Relaxed structures from a DFT study of Ti on Si's site at the Si core of the 90° Shockley partial in SiC (F-43m)

They can include metastable forms and reference structures, such as a clean host or a free molecule. Learned potentials proposed many of the starting structures, and made any amorphous part.

The defect in the dipole's cell (C288Si287Ti, charge +2), relaxed in r2SCAN:
576
Lattice="15.0888 -15.1411 0.0158 16.9147 15.1411 -0.0209 0 0 12.3218" pbc="T T T"
C 8.44 -7.884 0.015
Si 15.609 -7.257 0.005
C 15.64 -5.362 0.007
C 20.928 -5.387 0.008
Si 22.699 -4.785 0.025
Si 6.59 -4.715 0.01
Si 17.431 -4.74 0.005
C 22.751 -2.901 0.025
C 27.846 -2.911 0.005
C 6.513 -2.819 0.003
C 17.531 -2.847 0.004
Si 8.294 -2.179 0.014
C 7.808 -0.331 0.044
C 14.255 -0.305 0.002
C 16.278 2.216 0.002
C 27.275 2.16 0.001
C 11.095 2.374 0.022
Si 18.09 2.846 -0.003
Si 12.851 2.933 0.024
C 18.156 4.734 0.002
C 23.551 4.679 0.027
C 12.877 4.784 0.014
Si 25.354 5.326 0.003
Si 9.349 5.405 0.004
Si 14.643 5.395 0.009
Si 19.955 5.352 0.005
C 9.344 7.25 0.005
C 14.64 7.265 0.008
C 19.966 7.25 0.001
Si 11.107 7.866 0.026
Si 16.405 7.895 0.001
Si 21.754 7.879 0.005
C 16.364 9.78 -0.006
C 21.725 9.782 -0.007
Si 12.828 10.364 0.006
Si 18.127 10.411 -0.01
Si 23.549 2.753 0.064
C 11.082 9.723 0.05
Si 24.522 -2.321 0.17
Si 10.96 0.553 0.167
C 25.057 -0.498 0.604
C 26.593 -0.489 1.312
Si 8.719 0.519 1.338
C 13.064 -12.932 1.538
Si 14.826 -12.296 1.539
C 14.746 -10.405 1.543
C 20.04 -10.37 1.528
Si 11.133 -9.803 1.548
Si 16.514 -9.775 1.541
C 11.127 -7.879 1.544
C 16.494 -7.887 1.544
C 21.78 -7.882 1.542
Si 12.926 -7.251 1.546
Si 18.266 -7.259 1.543
C 18.291 -5.375 1.545
C 7.544 -5.305 1.546
C 12.954 -5.34 1.546
Si 20.067 -4.758 1.548
Si 9.358 -4.681 1.523
Si 14.765 -4.729 1.546
C 20.145 -2.873 1.542
C 3.822 -2.819 1.548
C 9.405 -2.751 1.479
C 14.858 -2.829 1.546
Si 11.31 -2.163 1.538
Si 16.687 -2.208 1.541
C 22.169 -0.384 1.49
C 16.917 -0.319 1.528
Si 3.481 0.342 1.541
Si 18.759 0.31 1.499
Si 30.184 0.315 1.497
C 3.273 2.226 1.521
C 18.96 2.197 1.531
C 8.464 2.33 1.511
Si 26.275 2.726 1.549
Si 20.8 2.802 1.534
Si 4.99 2.906 1.51
Si 15.438 2.86 1.55
C 15.5 4.742 1.547
C 20.848 4.706 1.542
C 26.247 4.666 1.536
Si 6.701 5.405 1.515
Si 17.282 5.373 1.543
C 22.666 7.247 1.547
C 17.292 7.261 1.541
Si 19.072 7.89 1.539
C 13.714 9.756 1.549
C 19.039 9.786 1.532
Si 15.464 10.401 1.535
Si 20.816 10.425 1.532
C 15.373 12.285 1.519
Si 17.111 12.932 1.514
C 16.908 14.824 1.494
Si 23.547 -7.285 1.557
Si 7.542 -7.242 1.558
C 23.542 -5.442 1.563
Si 25.291 -4.83 1.628
Si 21.922 -2.274 1.555
Si 26.965 -2.324 1.553
Si 5.596 -2.145 1.558
C 5.321 -0.256 1.572
C 11.716 -0.29 1.604
Si 13.492 0.348 1.57
C 13.654 2.23 1.553
Si 10.214 2.97 1.562
C 10.227 4.806 1.551
Si 22.657 5.323 1.566
Si 11.997 5.399 1.556
C 11.992 7.253 1.562
Si 13.752 7.884 1.55
C 25.262 -2.99 1.716
C 24.387 2.106 1.655
Si 23.92 0.232 1.869
Si 8.588 -2.121 3.047
C 9.134 -0.289 2.956
C 29.287 -0.332 3
Si 21.339 0.267 3.019
Si 27.407 0.267 2.957
Si 7.574 2.973 3.044
C 15.723 -12.926 3.08
Si 17.47 -12.287 3.082
C 12.055 -10.417 3.085
C 17.402 -10.404 3.083
Si 13.839 -9.781 3.084
Si 19.154 -9.762 3.081
C 8.442 -7.888 3.094
C 13.822 -7.881 3.086
C 19.136 -7.892 3.085
Si 15.609 -7.258 3.085
Si 20.897 -7.274 3.085
Si 10.234 -7.237 3.087
C 15.638 -5.363 3.086
C 20.903 -5.418 3.088
C 10.251 -5.307 3.08
Si 22.668 -4.843 3.095
Si 12.071 -4.705 3.092
Si 17.429 -4.741 3.086
Si 6.646 -4.648 3.09
C 22.673 -3.019 3.091
C 17.524 -2.85 3.083
C 27.849 -2.898 3.099
C 12.149 -2.797 3.103
C 6.644 -2.668 3.082
Si 2.86 -2.201 3.077
Si 14.011 -2.193 3.096
Si 19.321 -2.228 3.08
C 2.621 -0.309 3.062
C 14.271 -0.306 3.116
C 19.538 -0.339 3.057
Si 0.823 0.323 3.055
Si 16.097 0.327 3.089
Si 10.874 0.362 3.139
C 11.028 2.244 3.082
C 16.286 2.212 3.084
C 21.659 2.154 3.096
C 27.251 2.166 3.061
C 5.829 2.356 3.061
Si 18.093 2.841 3.077
Si 29.041 2.821 3.055
Si 12.801 2.87 3.092
C 12.852 4.743 3.091
C 18.161 4.734 3.08
C 23.548 4.678 3.127
C 7.584 4.814 3.054
Si 25.355 5.322 3.084
Si 9.345 5.414 3.086
Si 14.626 5.372 3.087
Si 19.961 5.356 3.082
C 14.631 7.249 3.087
C 9.341 7.26 3.089
C 19.977 7.262 3.078
Si 11.109 7.859 3.107
Si 16.398 7.886 3.081
Si 21.771 7.899 3.083
C 11.091 9.706 3.131
C 16.359 9.772 3.074
C 21.76 9.825 3.071
Si 12.827 10.366 3.094
Si 18.122 10.406 3.07
C 18.023 12.294 3.057
Si 14.466 12.921 3.05
Si 6.006 0.506 3.172
Si 23.538 2.754 3.184
Si 24.355 -2.345 3.268
C 23.841 -0.512 3.732
Si 8.097 0.526 4.249
C 22.301 -0.504 4.406
C 26.737 -0.377 4.543
C 13.046 -12.935 4.618
Si 14.817 -12.3 4.622
C 14.741 -10.408 4.626
C 20.037 -10.368 4.632
Si 11.152 -9.781 4.629
Si 16.51 -9.777 4.626
C 11.138 -7.867 4.628
C 16.49 -7.889 4.628
C 21.78 -7.878 4.628
Si 18.262 -7.263 4.628
Si 23.547 -7.275 4.643
Si 7.541 -7.241 4.633
Si 12.932 -7.247 4.628
C 18.285 -5.381 4.629
C 23.544 -5.424 4.648
C 7.544 -5.307 4.628
C 12.961 -5.343 4.63
Si 20.06 -4.772 4.628
Si 9.353 -4.671 4.631
Si 14.768 -4.731 4.629
C 20.13 -2.897 4.624
C 3.802 -2.837 4.611
C 14.868 -2.837 4.632
C 9.392 -2.739 4.636
Si 21.904 -2.33 4.613
Si 26.96 -2.268 4.629
Si 5.564 -2.152 4.609
Si 16.69 -2.208 4.626
C 5.158 -0.287 4.629
C 16.925 -0.321 4.623
Si 3.412 0.332 4.619
Si 18.74 0.313 4.605
Si 30.156 0.312 4.562
C 3.261 2.225 4.611
C 13.639 2.225 4.631
C 18.95 2.202 4.619
C 8.443 2.328 4.557
Si 20.78 2.816 4.621
Si 26.346 2.806 4.634
Si 4.98 2.908 4.615
Si 10.194 2.915 4.609
Si 15.43 2.853 4.623
C 15.495 4.737 4.625
C 20.841 4.716 4.626
C 26.283 4.711 4.619
C 10.22 4.773 4.618
Si 22.65 5.335 4.647
Si 6.699 5.409 4.604
Si 11.987 5.382 4.631
Si 17.28 5.367 4.621
C 11.988 7.242 4.642
C 17.289 7.255 4.62
C 22.664 7.253 4.627
Si 13.749 7.875 4.628
Si 19.07 7.884 4.618
C 13.715 9.746 4.627
C 19.034 9.777 4.609
Si 15.46 10.399 4.613
Si 20.809 10.415 4.608
C 15.367 12.288 4.596
Si 17.105 12.931 4.592
C 16.891 14.825 4.57
Si 25.3 -4.819 4.685
C 25.277 -2.97 4.739
Si 11.278 -2.156 4.664
C 11.567 -0.268 4.729
Si 13.429 0.348 4.662
C 24.562 2.141 4.739
Si 24.991 0.26 4.951
C 7.803 -0.276 5.911
Si 21.514 0.257 6.048
C 6.514 -2.814 6.15
Si 8.294 -2.125 6.088
C 19.627 -0.342 6.104
C 29.366 -0.336 6.12
Si 6.029 0.345 6.123
Si 27.571 0.265 6.078
C 5.888 2.241 6.129
C 21.692 2.154 6.137
Si 7.593 2.941 6.107
C 7.585 4.791 6.134
Si 18.121 10.405 6.147
C 18.022 12.294 6.135
Si 14.471 12.911 6.138
C 15.722 -12.928 6.165
Si 17.473 -12.29 6.169
C 12.058 -10.411 6.17
C 17.405 -10.404 6.169
Si 13.841 -9.778 6.169
Si 19.159 -9.759 6.172
C 8.441 -7.885 6.175
C 13.822 -7.879 6.17
C 19.144 -7.882 6.172
Si 15.609 -7.256 6.169
Si 20.91 -7.261 6.172
Si 10.234 -7.238 6.17
C 15.639 -5.362 6.171
C 20.927 -5.388 6.173
C 10.256 -5.311 6.167
Si 22.699 -4.786 6.187
Si 6.591 -4.708 6.162
Si 12.076 -4.712 6.173
Si 17.431 -4.739 6.169
C 22.75 -2.901 6.186
C 27.845 -2.912 6.166
C 12.165 -2.811 6.185
C 17.53 -2.847 6.166
Si 2.86 -2.205 6.155
Si 14.018 -2.2 6.175
Si 19.334 -2.225 6.156
C 2.616 -0.315 6.168
C 14.282 -0.312 6.173
Si 0.812 0.32 6.151
Si 16.096 0.327 6.157
C 16.281 2.212 6.162
C 27.274 2.16 6.163
C 11.064 2.334 6.165
Si 18.088 2.843 6.157
Si 23.549 2.753 6.224
Si 29.05 2.831 6.151
Si 12.823 2.904 6.163
C 18.156 4.732 6.162
C 23.551 4.678 6.187
C 12.866 4.766 6.171
Si 25.354 5.326 6.162
Si 9.345 5.402 6.151
Si 14.633 5.384 6.165
Si 19.954 5.351 6.164
C 9.342 7.249 6.162
C 19.965 7.248 6.161
C 14.635 7.257 6.168
Si 11.105 7.864 6.182
Si 16.4 7.889 6.159
Si 21.754 7.878 6.164
C 11.081 9.722 6.209
C 16.359 9.774 6.154
C 21.725 9.781 6.151
Si 12.827 10.362 6.165
Si 24.522 -2.321 6.331
Si 10.857 0.499 6.316
C 25.057 -0.498 6.764
Si 8.696 0.496 7.342
C 26.592 -0.49 7.473
C 8.478 2.334 7.624
C 13.062 -12.933 7.703
Si 14.825 -12.297 7.706
C 14.745 -10.406 7.708
C 20.054 -10.402 7.704
Si 11.132 -9.803 7.712
Si 16.513 -9.776 7.708
C 11.127 -7.878 7.711
C 16.494 -7.887 7.708
C 21.784 -7.898 7.711
Si 12.927 -7.253 7.711
Si 18.265 -7.259 7.71
Si 23.548 -7.291 7.716
Si 7.541 -7.243 7.714
C 18.291 -5.375 7.709
C 23.542 -5.445 7.723
C 7.536 -5.308 7.703
C 12.956 -5.344 7.716
Si 20.067 -4.759 7.711
Si 14.767 -4.732 7.713
Si 9.34 -4.645 7.684
C 20.146 -2.874 7.704
C 3.797 -2.838 7.697
C 14.865 -2.832 7.718
C 9.352 -2.665 7.653
Si 21.923 -2.274 7.716
Si 26.965 -2.325 7.714
Si 5.565 -2.192 7.692
Si 11.29 -2.155 7.712
Si 16.693 -2.208 7.706
C 22.169 -0.384 7.65
C 5.317 -0.301 7.705
C 16.929 -0.319 7.692
Si 3.482 0.327 7.698
Si 18.765 0.31 7.662
Si 30.18 0.313 7.667
Si 13.518 0.351 7.718
C 3.292 2.215 7.69
C 13.654 2.233 7.706
C 18.962 2.197 7.691
Si 26.274 2.726 7.71
Si 20.801 2.801 7.694
Si 5.027 2.863 7.681
Si 15.442 2.862 7.7
Si 10.203 2.983 7.667
C 15.499 4.742 7.705
C 20.848 4.704 7.703
C 26.246 4.667 7.698
C 10.229 4.815 7.702
Si 22.656 5.321 7.725
Si 6.712 5.383 7.686
Si 11.996 5.405 7.704
Si 17.282 5.371 7.701
C 22.664 7.244 7.707
C 11.992 7.257 7.719
C 17.288 7.257 7.701
Si 13.751 7.885 7.708
Si 19.067 7.883 7.698
C 13.714 9.757 7.709
C 19.029 9.777 7.691
Si 15.462 10.4 7.694
Si 20.803 10.408 7.687
C 15.371 12.284 7.68
Si 17.108 12.93 7.676
C 16.899 14.821 7.671
Si 25.291 -4.832 7.788
C 11.73 -0.289 7.757
C 24.387 2.106 7.816
C 25.262 -2.991 7.876
Si 23.921 0.232 8.029
C 8.129 -0.232 9.017
Si 27.405 0.267 9.12
C 15.734 -12.929 9.243
Si 17.486 -12.294 9.243
C 12.054 -10.419 9.247
C 17.408 -10.41 9.245
Si 13.838 -9.783 9.246
Si 19.163 -9.777 9.243
C 13.823 -7.884 9.248
C 19.139 -7.902 9.247
Si 15.609 -7.259 9.247
Si 20.9 -7.283 9.248
Si 10.228 -7.23 9.247
C 15.641 -5.365 9.249
C 10.24 -5.28 9.239
Si 6.603 -4.698 9.242
Si 17.431 -4.741 9.248
C 6.546 -2.787 9.231
C 17.529 -2.85 9.246
Si 2.864 -2.21 9.237
Si 19.325 -2.228 9.241
Si 8.343 -2.114 9.169
C 2.651 -0.319 9.231
C 19.542 -0.338 9.22
C 29.284 -0.333 9.166
Si 0.839 0.321 9.223
Si 16.118 0.332 9.249
Si 21.342 0.267 9.181
Si 6.191 0.375 9.21
Si 11.085 0.53 9.219
C 5.929 2.238 9.219
C 16.286 2.216 9.242
C 27.25 2.165 9.222
C 11.055 2.337 9.228
Si 18.097 2.842 9.236
Si 29.039 2.82 9.217
Si 7.644 2.894 9.202
Si 12.845 2.924 9.233
C 18.159 4.732 9.24
C 7.606 4.762 9.226
C 12.863 4.775 9.248
Si 25.354 5.323 9.245
Si 9.349 5.41 9.241
Si 14.639 5.389 9.244
Si 19.958 5.35 9.242
C 9.342 7.256 9.249
C 14.634 7.259 9.247
C 19.968 7.25 9.239
Si 16.402 7.891 9.241
Si 21.758 7.881 9.242
C 16.359 9.774 9.235
C 21.732 9.791 9.23
Si 18.121 10.405 9.23
C 18.025 12.294 9.218
Si 14.466 12.92 9.212
C 8.439 -7.885 9.255
C 20.904 -5.424 9.25
Si 22.669 -4.846 9.256
Si 12.069 -4.704 9.254
C 22.674 -3.021 9.252
C 27.848 -2.898 9.261
C 12.138 -2.79 9.267
Si 14.013 -2.194 9.26
C 14.28 -0.3 9.276
C 21.66 2.154 9.258
Si 23.538 2.754 9.346
C 23.548 4.678 9.288
Si 11.11 7.859 9.266
C 11.091 9.706 9.292
Si 12.827 10.366 9.255
Si 24.355 -2.346 9.429
C 23.842 -0.513 9.893
C 22.302 -0.504 10.567
C 26.735 -0.378 10.705
C 5.335 -0.297 10.746
Si 30.16 0.311 10.723
C 16.901 14.824 10.731
C 13.049 -12.936 10.777
Si 14.82 -12.301 10.78
C 14.742 -10.409 10.785
C 20.057 -10.399 10.779
Si 11.151 -9.781 10.788
Si 16.511 -9.779 10.783
C 11.137 -7.866 10.783
C 16.491 -7.89 10.787
C 21.786 -7.893 10.788
Si 18.263 -7.263 10.784
Si 23.549 -7.28 10.804
Si 7.538 -7.246 10.796
Si 12.933 -7.248 10.786
C 18.286 -5.382 10.787
C 23.544 -5.429 10.809
C 7.531 -5.311 10.788
C 12.962 -5.344 10.786
Si 20.061 -4.772 10.787
Si 25.3 -4.821 10.847
Si 9.328 -4.657 10.779
Si 14.771 -4.733 10.788
C 20.132 -2.897 10.785
C 3.805 -2.838 10.779
C 14.872 -2.836 10.789
C 9.321 -2.654 10.767
Si 21.905 -2.331 10.774
Si 26.959 -2.268 10.791
Si 5.572 -2.189 10.772
Si 11.234 -2.17 10.797
Si 16.695 -2.208 10.786
C 16.928 -0.319 10.786
C 11.416 -0.241 10.838
Si 3.501 0.329 10.753
Ti 8.942 0.307 10.844
Si 18.745 0.314 10.767
Si 13.501 0.404 10.801
C 3.299 2.216 10.761
C 18.949 2.203 10.78
C 8.505 2.28 10.769
C 13.643 2.258 10.788
Si 20.781 2.816 10.783
Si 26.344 2.806 10.795
Si 5.032 2.866 10.757
Si 15.45 2.87 10.783
Si 10.226 2.961 10.796
C 15.5 4.748 10.785
C 20.84 4.715 10.788
C 26.282 4.712 10.78
C 10.232 4.799 10.784
Si 22.649 5.333 10.809
Si 6.715 5.386 10.762
Si 12.002 5.401 10.797
Si 17.285 5.372 10.782
C 11.992 7.253 10.804
C 17.29 7.259 10.781
C 22.66 7.25 10.789
Si 13.754 7.883 10.79
Si 19.07 7.883 10.779
C 13.717 9.751 10.789
C 19.033 9.778 10.771
Si 15.464 10.403 10.775
Si 20.807 10.408 10.77
C 15.372 12.29 10.759
Si 17.112 12.932 10.755
C 25.277 -2.971 10.901
C 24.561 2.141 10.9
Si 24.99 0.259 11.113
Si 21.514 0.257 12.21
Si 27.571 0.265 12.237
C 15.73 -12.928 12.316
Si 17.481 -12.292 12.315
C 12.058 -10.411 12.328
C 17.408 -10.405 12.32
Si 13.841 -9.778 12.327
Si 19.161 -9.759 12.313
C 13.823 -7.879 12.328
C 19.145 -7.883 12.321
Si 20.91 -7.26 12.325
Si 10.233 -7.24 12.321
C 10.253 -5.309 12.306
Si 12.074 -4.711 12.32
C 12.156 -2.798 12.312
Si 2.879 -2.201 12.321
Si 14.013 -2.199 12.32
Si 19.335 -2.225 12.317
C 2.673 -0.31 12.304
C 19.627 -0.342 12.267
C 29.367 -0.336 12.278
Si 0.838 0.322 12.297
Si 16.096 0.333 12.315
Si 6.073 0.372 12.311
C 5.903 2.25 12.306
C 21.691 2.154 12.299
Si 29.051 2.831 12.309
Si 7.613 2.926 12.287
C 7.595 4.78 12.304
C 18.035 12.302 12.3
Si 14.472 12.912 12.299
